First-principles data

Formula, System, Method, Remark, Result
β-Si3N4(0001) with 6.0 NH2 and 6.0 NH per nm², "reaction N-SiH2(NHtBu)* + H → N-SiH2* + tBuNH2 (ligand's removal by a hydrogen atom; following N-H* + SiH2(NHtBu)2 → N-SiH2(NHtBu)* + tBuNH2; the grafted Si is bonded to one NH of the surface), 1.50 nm² cell", r2SCAN+rVV10, no other adsorption site was searched, ΔE_ZPE for reactant adsorption before reaction 0.06 eV
"clean ZnO(10-10) surface (wurtzite, B4)", "reaction Ti(OiPr)4 → Ti(OiPr)3* + OiPr* (dissociative adsorption), 1.34 nm² slab cell", r2SCAN+rVV10, -, "ΔE_ZPE of adsorption, prior to reaction 0.00 eV; zero-point correction to ΔE_rxn, from the separated reactants to the product -0.03 eV"
"Si(111), with one F on each top Si atom", "etch step (*Si)3SiF + NF3(g) → (*Si)2SiF2 + *Si(NF2) (NF3 breaking the Si-Si back bond), 1.15 nm² cell", r2SCAN+rVV10, -, zero-point vibrational energy correction to the adsorption energy before reaction 0.02 eV
"OH-terminated α-cristobalite SiO₂(101), 4.9 single SiOH/nm²", "reaction O-AlH2(NMe3)* + O3 → O-AlH(NMe3)(OOOH)* (oxidant's insertion; following O-H* + AlH3(NMe3) → O-AlH2(NMe3)* + H2; the grafted Al is bonded to one O of the surface), 1.63 nm² slab cell", r2SCAN+rVV10, -, "ΔE_ZPE of adsorption, prior to reaction 0.03 eV; zero-point correction to ΔE_rxn, from the separated reactants to the product 0.20 eV"
clean InAs(001)-β2(2×4), "reaction Sb(CH3)3(g) → Sb(CH3)2* + CH3* (dissociative adsorption) at the two atoms of one dimer (bare As and bare As), the dimer is a top one, 2.96 nm² cell", r2SCAN+rVV10, the adsorbed state is at another site, "ΔE_ZPE of adsorption, prior to reaction 0.04 eV"
LiF(100) surface, "ligand transfer F* + SiHCl(CH3)2 → Cl* + SiHF(CH3)2, which hands Cl to a top Li atom (originally bonded to 5 F), lateral cell area of 1.18 nm²", r2SCAN+rVV10, -, zero-point vibrational energy correction to the adsorption energy before reaction 0 eV